RPBE//r2SCAN+rVV10 predicts that the ligand transfer F* + AlCl(CH3)2 → CH3* + AlFCl(CH3), which hands CH3 to a top Hf atom (originally bonded to 5 F and 3 O) on m-HfO<sub>2</sub>(-111) fluorinated to 18.3 F per nm² (1.31 nm² cell) (remark: not checked against measurements; other bonds change too; the starting site has a lower form; the surface is metastable, as it has a lower form) has a reaction energy (from the most strongly bound state found to the separated products) of 1.90 eV.
rev-vdW-DF2//r2SCAN+rVV10 predicts that the reaction O-H* + O-InCl2* → (O)2InCl* + HCl (later ligand exchange; following O-H* + InCl3 → O-InCl2* + HCl; the grafted In is bonded to one O and one OH of the surface) on amorphous SiO2 with 4.1 OH per nm² (1.45 nm² cell) (remark: not checked against measurements; may be largely strain; one patch of a glass that a learned potential made) has a reaction energy (to the separated products) of 1.57 eV, a reaction energy (to the adsorbed products, before desorption) of 1.31 eV and a desorption energy of the gaseous product of 0.26 eV.
rev-vdW-DF2 on r2SCAN+rVV10 geometries gives the reaction Si-O + HCl → Si-Cl + H-O of one molecule with one Si-O bond in amorphous Si<sub>44</sub>O<sub>66</sub> cell representing SiOₓ at x = 1.5 (at one 1.66 Å bond picked for a low transition state, with the attacked Si bonded to 2 O and 2 Si, and the leaving O to 2 Si at an angle of 145° to the bond) (remark: the same calculation in r2SCAN+rVV10 missed its lab check on reaction energies; the glass is a bond-switching model) a reaction energy (from the free gas and the empty glass, negative if favourable) of -0.11 eV.
rev-vdW-DF2//r2SCAN+rVV10 gives the reaction In(CH3)3(g) → In(CH3)2* + CH3* (dissociative adsorption; the two halves go to the two atoms of one dimer) at whichever two nearby dimer atoms give the lowest path (bare Ge and bare Ge) on clean Ge(001)-(2×1) (2.56 nm² cell) (remark: not checked against measurements) a reaction energy (from the separated reactants to the product) of -2.02 eV and a reaction energy (from the separated reactants to the product, at the best site found) of -2.05 eV.
RPBE//rev-vdW-DF2 gives the reaction CH3NC(CH3)O* → CH3C(O)NCH2* + H* on Cu(111) (remark: not checked against measurements) a reaction energy (each species adsorbed separately) of 1.02 eV.
optB88-vdW//rev-vdW-DF2 gives the dissociation of adsorbed CH<sub>2</sub>CH into adsorbed CH<sub>2</sub> and CH on the Al-terminated NiAl(100) surface (remark: not checked against measurements) a reaction energy (each species adsorbed separately) of -0.57 eV.
HSE06-D3(BJ)//r2SCAN+rVV10 predicts that the reaction PH2C(CH3)3(g) → PHC(CH3)3* + H* (dissociative adsorption) at the two atoms of one dimer (bare As and bare As) on bare AlAs(001)-c(4×4)β (the dimer is the middle one of its block, 1.28 nm² cell) (remark: not checked against measurements; other bonds change too) has a reaction energy (from the separated reactants to the product) of 0.74 eV.
RPBE//r2SCAN+rVV10 gives the reaction CoCp2 → Co(C5H5)* + C5H5* (dissociative adsorption) on bare TiN(100) (1.16 nm² cell) (remark: not checked against measurements) a reaction energy (from the separated reactants to the product, at the best site found) of -0.75 eV.